Simulation summary

[r2SCAN+U and HSE06] β-sodium titanium pyrophosphate: static εr = 9
[DFT-r2SCAN] La3Mo4O16F [P-1]: static εr = 13
[DFT-r2SCAN] BaSi(PO4)2 [C2/m]: static εr = 8
[r2SCAN and r2SCAN+rVV10] RbPb2Br5 [I4/mcm]: static εr = 29
[DFT-r2SCAN] Ba2Cu2Cd2S5 [C2/m]: static εr = 15
[r2SCAN+rVV10 and HSE06] Rb2MnP2S6 [P21/c]: static εr = 8
[r2SCAN+U and HSE06] NiPdF6 [R-3]: static εr = 5
[r2SCAN and r2SCAN+rVV10] Ba2Sr2Bi2S [I4/mmm]: static εr = 34
[DFT-r2SCAN] Ba2InAlO5 [Imma]: static εr = 15
[r2SCAN+U and HSE06] K2CoV2O7 [P-421m]: static εr = 6
[r2SCAN and r2SCAN+rVV10] gold(I) iodide [P42/ncm]: static εr = 8
[r2SCAN and r2SCAN+rVV10] CsBa2SnS4Cl [I4/mcm]: static εr = 10
[DFT-r2SCAN] LaCuSeS [P21/c]: static εr = 20
[PBEsol+U] BaCu3O4 [Cmmm]: static εr = 12
[r2SCAN and HSE06] ZnMnS2 [P3m1]: static εr = 8
[r2SCAN and r2SCAN+rVV10] Ca2Bi10O17 [P1]: static εr = 34
[DFT-r2SCAN] Ba3ZrF10 [Cmcm]: static εr = 11
[r2SCAN and r2SCAN+rVV10] alpha-lead(II) oxide: static εr = 16 [experiment: static permittivity 25.9 (tetragonal)]
[r2SCAN and r2SCAN+rVV10] InSbSe [Pm]: static εr = 10
[r2SCAN and HSE06] CuWO4 [P-1]: static εr = 8
[DFT-r2SCAN] Ag2CrO4 [Pnma]: static εr = 12
[DFT-r2SCAN] pyrochlore samarium stannate: static εr = 18
[r2SCAN and r2SCAN+rVV10] Bi2GeS4 [Pnma]: static εr = 54
[DFT-r2SCAN] Mg4B6O12S [I-43m]: static εr = 8